Relaxed structures from a DFT study of these cases:
- an O vacancy with added 2 H near the interface of amorphous ZrO2 on amorphous Al2O3
- an O vacancy near the interface of amorphous ZrO2 on amorphous Al2O3

They can include metastable forms and reference structures, such as a clean host or a free molecule. Learned potentials proposed many of the starting structures, and made any amorphous part.

A periodic cell (Al52H2O157Zr40, charge -2), relaxed in HSE06:
251
Lattice="11 0 0 0 11 0 0 0 23.5601" pbc="T T T"
O 0.721 4.524 0.148
Al 3.276 7.147 0.093
Zr 0.027 6.574 0.163
Zr 4.649 2.239 0.442
O 7.172 7.313 0.392
Zr 1.109 9.489 0.421
O 9.621 3.096 0.521
O 3.731 5.417 0.544
O 2.288 0.172 0.574
Zr 8.141 1.787 0.79
O 10.124 8.299 1.049
Zr 8.067 8.943 1.068
Zr 4.497 9.982 1.052
O 1.687 7.568 1.224
O 8.632 10.945 1.341
O 4.394 7.747 1.427
O 7.393 5.031 1.598
O 0.878 1.986 1.68
O 6.331 9.827 1.726
Zr 5.304 5.759 1.924
O 4.337 1.047 1.984
O 4.975 3.646 2.015
O 10.257 5.889 2.091
Zr 0.013 3.862 2.195
O 6.922 1.603 2.44
O 0.73 9.831 2.385
O 3.281 9.846 2.635
Zr 2.073 0.6 2.772
Zr 10.61 8.056 3.082
O 8.509 8.957 3.105
O 1.581 4.346 3.162
Zr 2.978 7.909 3.243
O 6.633 6.734 3.345
Zr 8.212 5.345 3.45
O 3.916 6.088 3.381
Zr 7.427 10.828 3.454
Zr 5.199 2.343 3.597
O 9.471 3.636 3.565
O 1.237 7.136 3.888
O 9.125 0.755 4.105
O 3.299 1.557 4.108
O 6.915 3.907 4.21
O 9.355 6.94 4.379
O 6.075 9.561 4.403
O 0.989 0.731 4.471
Zr 2.724 4.948 4.698
O 4.422 3.812 4.779
O 6.6 1.338 4.889
Zr 7.439 7.985 4.859
Zr 8.361 2.491 4.991
O 3.498 8.466 5.041
O 10.838 8.949 4.987
Zr 10.385 10.846 5.516
O 8.423 9.764 5.617
O 1.836 3.376 5.693
O 7.464 5.983 5.681
Zr 2.337 1.388 5.998
Zr 5.806 4.697 6.098
O 1.609 5.925 6.149
Zr 10.899 7.149 6.095
Zr 4.789 9.52 6.132
O 4.178 0.486 6.301
O 9.966 1.896 6.266
O 10.207 5.175 6.287
O 4.143 5.9 6.369
O 6.517 8.36 6.628
O 7.752 3.492 6.652
O 1.254 10.874 6.775
Zr 0.728 4.124 7.244
O 4.944 3.279 7.377
Zr 8.493 5.255 7.501
O 1.089 8.092 7.454
O 9.376 7.319 7.605
Zr 7.792 9.765 7.572
O 9.884 10.48 7.568
Zr 2.895 6.914 7.672
O 7.709 0.855 7.774
Zr 5.594 1.403 7.819
O 3.735 8.762 7.76
O 1.532 2.312 7.937
O 6.449 5.269 8.018
O 5.801 10.313 7.953
Zr 9.541 1.597 8.271
O 9.993 3.709 8.399
O 1.417 5.481 8.534
Zr 0.727 9.874 8.476
O 3.899 0.98 8.897
Zr 5.188 4.297 9.335
O 3.902 5.976 9.29
O 10.953 0.697 9.546
O 6.127 2.421 9.494
O 8.656 5.588 9.514
O 8.351 9.266 9.472
Zr 4.338 9.798 9.607
Zr 2.286 1.794 9.811
O 3.227 3.618 9.843
O 2.159 10.333 9.831
Zr 9.457 7.46 9.892
O 10.996 8.727 10.021
O 8.967 2.195 10.131
O 5.879 8.478 10.302
O 2.142 7.401 10.355
Zr 2.062 5.355 10.469
O 0.793 3.724 10.64
Zr 9.618 4.076 10.589
H 6.028 5.869 10.552
O 5.819 10.926 10.703
Zr 4.37 7.29 10.895
O 10.639 6.068 11.099
Zr 7.297 9.639 11.2
Zr 5.601 1.802 11.4
O 5.435 3.859 11.401
Zr 10.156 0.9 11.489
O 3.667 1.509 11.502
O 8.469 7.829 11.59
Zr 1.57 8.976 11.556
O 3.633 9.133 11.613
O 1.252 1.467 11.77
O 8.181 0.416 11.959
O 8.198 4.537 12.05
Al 6.476 5.037 12.126
O 3.136 5.921 12.176
O 10.152 2.794 12.281
O 10.903 10.136 12.292
Al 0.867 3.197 12.37
H 6.385 6.708 12.492
Al 10.82 6.293 12.859
Al 2.696 1.227 12.956
O 1.107 7.499 13.081
O 6.406 1.974 13.205
O 0.678 4.791 13.237
Al 7.734 7.4 13.193
O 7.113 9.115 13.204
O 2.049 10.501 13.411
Al 8.056 1.309 13.605
O 2.186 2.899 13.561
O 9.171 6.311 13.7
Al 2.72 6.625 13.775
O 4.181 0.653 13.938
O 9.804 0.78 13.867
O 6.637 4.776 13.93
Al 8.387 4.558 13.992
Al 0.285 10.69 14.044
O 3.468 8.207 14.242
Al 3.493 10.005 14.406
O 8.632 2.864 14.456
O 4.415 5.957 14.638
Al 5.577 1.373 14.758
Al 1.526 4.071 14.842
O 7.114 0.371 14.859
Al 6.899 9.605 14.892
O 6.802 7.407 14.959
O 0.83 1.2 15.098
Al 10.211 2.149 15.081
Al 5.463 4.714 15.218
Al 4.878 7.595 15.213
O 1.984 5.801 15.253
O 5.179 9.5 15.42
O 10.782 9.663 15.396
O 5.232 2.986 15.494
O 10.832 3.835 15.506
O 8.262 9.146 15.92
O 8.407 5.258 15.984
O 2.936 10.676 15.965
Al 8.215 7.294 16.146
Al 2.178 1.289 16.221
O 2.372 3.151 16.178
O 9.997 7.085 16.407
O 9.616 1.247 16.497
Al 9.324 10.446 16.532
Al 10.22 5.184 16.597
Al 0.053 8.48 16.677
O 5.195 0.88 16.78
O 4.368 7.44 16.901
O 5.858 4.915 17.047
Al 2.209 6.226 16.985
Al 4.362 10.314 17.055
Al 5.466 2.542 17.216
O 1.623 7.915 17.334
O 7.217 2.849 17.531
Al 7.633 4.654 17.496
O 0.689 5.488 17.544
Al 8.497 1.678 17.742
O 7.364 7.201 17.727
O 8.019 0.003 17.833
O 10.365 9.737 17.812
O 2.498 1.508 17.933
Al 2.528 3.357 17.953
Al 5.646 7.723 18.036
O 9.562 4.35 18.097
O 3.179 5.174 18.05
O 5.614 9.492 18.161
O 3.06 10.069 18.397
O 4.404 3.157 18.548
Al 4.891 5.028 18.601
Al 2.17 8.664 18.851
Al 7.007 10.196 18.968
O 1.156 3.532 19.13
Al 0.137 5.042 19.221
O 7.607 5.112 19.236
O 9.12 2.066 19.312
O 5.305 6.628 19.357
Al 10.703 10.38 19.423
Al 2.681 0.492 19.452
Al 8.022 6.928 19.468
O 9.757 6.812 19.656
O 0.864 0.63 19.759
Al 8.804 3.84 19.764
O 7.703 8.809 19.756
O 0.695 8.978 19.808
O 1.143 6.227 20.152
O 3.043 7.932 20.172
O 6.686 0.434 20.256
O 2.75 2.006 20.449
Al 0.998 2.311 20.4
O 5.311 4.455 20.41
Al 3.966 3.228 20.572
Al 0.029 7.541 20.584
O 9.444 10.796 20.554
Al 8.25 1.294 20.697
O 10.246 4.223 20.738
O 3.738 10.638 20.768
O 7.8 3.048 21.018
Al 2.696 6.316 21.012
Al 5.7 6.08 21.166
O 7.265 6.92 21.164
O 2.973 4.529 21.345
Al 5.265 0.285 21.443
Al 3.957 8.88 21.398
Al 7.248 8.641 21.468
O 5.058 2.23 21.568
O 5.666 9.36 21.666
Al 6.363 3.462 21.841
O 4.315 6.955 21.931
O 0.455 2.425 22.106
O 0.037 8.042 22.28
Al 9.512 10.647 22.318
O 8.457 1.038 22.452
Al 10.336 3.862 22.572
O 6.362 5.069 22.576
O 1.945 6.355 22.65
O 8.402 9.318 22.59
O 9.4 5.49 22.951
Al 2.482 4.553 23.116
O 3.132 8.941 23.053
O 0.053 10.951 23.056
O 5.078 0.35 23.213
O 2.78 2.786 23.438
Al 1.266 1.563 23.515
O 6.569 2.702 23.478
Al 7.725 5.714 23.521
